First-principles data

FeCoPt [Pnma] was studied in PBEsol, where its calculated energy gap equals 0.00 eV.
Within HSE06, Mg7MnO8 [P4/mmm] (+1% uniaxial strain along [110]) is found to have a calculated energy gap of 2.35 eV.
Within OFR2, AlPd2Nb [P4/mmm] is found to have a N(E) within ~0.2 eV of E_F of 0.601 states/eV per atom and an average electron speed at the Fermi level of 4.778 10⁵ m/s.
Within r2SCAN+D3(BJ)+SOC, CI3F3Si [C2/m] (at 3 GPa) is found to have a volume of 23.5 Å^3/atom.
AgCrTa2 [P4/mmm] was studied in MACE-MPA-0 (machine-learned potential) (remark: doubtful: it relaxed to a cell whose proportions differ from the given one's by over 8%), where its lowest optical phonon frequency at Γ (imaginary shown as negative) equals 63.33 cm^-1.
Within PBEsol, Ta2VTiHfC5 [Pm] is found to have a volume of 10.6 Å^3/atom.
Within r2SCAN+rVV10, Al5Co4Ir [P4/mmm] is found to have a calculated energy gap of 0.00 eV.
Within r²SCAN, Ag15P4S16Cl3 [I-43d] (+3% biaxial (110) strain at constant perpendicular cell length) is found to have a calculated smallest valence-to-conduction band gap at the same k-point of 1.666 eV.